First-principles data

With r2SCAN+U, we obtain for cubic MoP₂O₇ [Pa3̄, No. 205] an energy above hull of 42 meV/atom and a density of 3.16 g/cm³.
Calculations on the Cuᵢ defect in orthorhombic CuNbS₃ [Pnma, No. 62] (optimal growth conditions for forming the defect) with r2SCAN with HSE06 band edges yield a formation energy with Fermi level at valence band top (charge +1) of 0.00 eV and a formation energy with Fermi level at valence band top (charge 0) of 0.95 eV.
Calculations on hexagonal Cr₅Si₃B(101̄1) surface [P6₃/mcm, No. 193] (outermost layer Cr₂B, subsurface CrSi and, on the other side, outermost layer CrSi, subsurface CrSi and CrSi) with r2SCAN yield a mean surface energy of 2.33 J/m² and a mean tensile surface stress averaged over directions of 1.5 N/m.
Calculations on tetragonal Mg₂SnSiP₄(1 1 0) surface [I4̄, No. 82] (outermost layer P, subsurface MgSn and, on the other side, outermost layer MgSiP₂, subsurface P) with r2SCAN yield a mean surface energy of 0.84 J/m², an empty surface states below conduction bottom of 0.59 eV and a mean tensile surface stress averaged over directions of 0.6 N/m.
Calculations on a random substitutional alloy of CaSr₃IrO₆ [R3̄c, No. 167] with r2SCAN yield a mixing energy of 10.5 meV/atom, an interaction parameter of 0.153 eV per shared site, a net spin moment of 0.09 μB/atom, a density of 6.24 g/cm³ and a volume above Vegard's law of 0.3 %.
With r2SCAN, we obtain for monoclinic HfAu₄In(2 0 1̄) surface [C2/m, No. 12] (outermost layer half a layer of Au₂In, subsurface HfAu₂) a surface energy of 1.35 J/m².
With r2SCAN with HSE06 band edges, we obtain for the N(Ge) defect in tetragonal Al₂GeSe [I4̄2d, No. 122] a transition level above valence band (+1/-1) of 1.20 eV and a transition level below conduction band (+1/-1) of 0.61 eV.
With r2SCAN, we obtain for the v(P)⁰ defect in cubic Ga₈As₇P [F4̄3m, No. 216] (phosphorus-rich environment) a defect formation energy of 4.08 eV.